Calculated properties

| Formula | Symmetry | Case | Method | Ionization energy [eV] |
|---|---|---|---|---|
| RuFeO4(10-1) surface | P2_1/c | outermost layer 2 O, subsurface FeRu, from the bulk band edges | DFT (r2SCAN) | 6.91 |